Computed values

Q: What does HSE06 give for interstitial H near the SiO$_2$/Si$_{0.75}$Ge$_{0.25}$(110) interface, with Si$_{0.75}$Ge$_{0.25}$ strained to match Si (Si$_{0.75}$Ge$_{0.25}$ side of interface 1, 2.2 Å in, coordinated by 2 Si when charged +1 and by 1 Si when charged -1) (remark: one site in one model; this method missed its lab check; includes rebonding)?
A: The defect transition level above the valence band of Si$_{0.75}$Ge$_{0.25}$ for charge +1 → 0, without lattice relaxation after the transition is 1.00 eV, the Franck-Condon shift in the final state of the +1 → 0 charge transition is 0.66 eV, the defect transition level above the valence band of Si$_{0.75}$Ge$_{0.25}$ for charge 0 → +1, without lattice relaxation after the transition is -0.12 eV, the Franck-Condon shift in the final state of the 0 → +1 charge transition is 0.46 eV and the ΔQ (+1/0) is 13.1 amu^½ Å.

Task: estimate the HSE06 result for Fe on Si's site near the interface of pseudomorphic Si0.75Ge0.25 on Si(001) (2.1 Å from the interface 1 plane, in Si$_{0.75}$Ge$_{0.25}$, coordinated to 4 Si) (remark: one site in one model).
Answer: defect transition level above the valence band of Si$_{0.75}$Ge$_{0.25}$ for charge 0 → -1, without lattice relaxation after the transition 0.28 eV, Franck-Condon shift in the final state of the 0 → -1 charge transition 0.08 eV and ΔQ (0/-1) 1.5 amu^½ Å